Simulation summary

[GFN1-xTB (tight binding)] Ti2VMoN4 [Cm, No. 8], (010) biaxial strain, ε = +3.6%: strain energy = 24.91 meV per atom, average in-plane normal stress (+ tensile, − compressive) = 10.97 GPa
[PET-OMat-S (machine-learned potential)] Ir4Ni4Ge3Si5 [Pm, No. 6], +5.4% [100]/[001] shear strain: strain energy = 12.24 meV per atom, shearing stress = 5.130 GPa
[r2SCAN meta-GGA] SrPbTi2O6 [P4/mmm, No. 123], +2% (001) biaxial strain, out-of-plane dimension fixed: strain energy = 12.80 meV per atom, average in-plane normal stress (+ tensile, − compressive) = 8.057 GPa
[PBE+D4] CsCl-type CsAu, under uniaxial strain of -1.2% in the [001] direction: strain energy = 0.309 meV per atom, uniaxial tensile stress (negative in compression) = -0.205 GPa
[rigid-ion Morse (force field)] perovskite CaTiO3 [Pnma, No. 62], (001) biaxial strain, ε = +1%: strain energy = 2.449 meV per atom, average in-plane normal stress (+ tensile, − compressive) = 3.437 GPa
[MACE-MPA-0 (machine-learned potential)] TaWCo6 [P-6m2, No. 187], +1.5% (0001) biaxial strain, out-of-plane dimension fixed: strain energy = 9.383 meV per atom, average in-plane normal stress (+ tensile, − compressive) = 8.153 GPa
[GGA-PBE] gamma-WO3, +3.6% [100]/[010] shear strain: strain energy = 3.429 meV per atom, shearing stress = 2.161 GPa
[MACE-MPA-0 (machine-learned potential)] Ge3Sb2Se3Te3 [C2/m], +2.4% biaxial strain in the (001) plane, other dimensions held: strain energy = 10.14 meV per atom, average in-plane normal stress (+ tensile, − compressive) = 2.280 GPa
[PET-OMat-S (machine-learned potential)] Hf3Zr3N4 [Cm, No. 8], ε = +2% along [001], all other strain components zero: strain energy = 5.996 meV per atom, uniaxial tensile stress (negative in compression) = 6.549 GPa
[optB88-vdW] half-Heusler YPtBi, under uniaxial strain of -1% in the [111] direction: strain energy = 0.778 meV per atom, uniaxial tensile stress (negative in compression) = -1.014 GPa
[rev-vdW-DF2] HgZnTe2 [R3m, No. 160], +4.5% [1-100]/[0001] shear strain: strain energy = 2.568 meV per atom, shearing stress = 0.568 GPa
[rigid-ion Morse (force field)] MgZn2O3 [Imm2], -2% uniaxial strain along [010]: strain energy = 1.460 meV per atom, uniaxial tensile stress (negative in compression) = -2.060 GPa